formula & system & method & remark & result \\
\hline
amorphous SiO_x network with stoichiometry x = 1.75 (represented by Si40O70) & one Ar atom, at one cell's bottleneck, in a ring of 7 Si and 7 O atoms, centred 1.96 Å from the nearest atom of the undisturbed glass, closest contact Ar to O 2.60 Å & r2SCAN+rVV10 & the glass is a bond-switching model & jump length across the barrier 9.0 Å; max net atomic shift over the hop (glass atoms only) 0.0 Å; single-jump E_a from the less stable side (coarser settings) 1.39 eV; single-jump E_a from the more stable side (coarser settings) 1.41 eV \\
otherwise H-covered Si(110) & reaction Ge2H6(g) → GeH3* + GeH3* (dissociative adsorption) at two bonded surface atoms (bare Ge and bare Ge), 1.25 nm² cell & RPBE//r2SCAN+rVV10 & r2SCAN+rVV10 missed its lab check on barriers; other bonds change too; the product isn't quite the equation's & reverse barrier 0.60 eV \\